Calculated properties

1. diamond cubic Si (Fd-3m, no. 227), complex of the chromium interstitial and germanium at a substitutional site (Cr<sub>i</sub>–Ge<sub>Si</sub>), charge +1, spin 5/2, about C2v symmetry, nucleus: Ge with 4 Si at 2.39 to 2.47 Å and 1 Cr at 2.78 Å, part of the defect, 2.78 Å from the atom with the most spin: DD-PBE0 on HSE06 geometries spin density integrated over the atom's Voronoi cell 0.055 electrons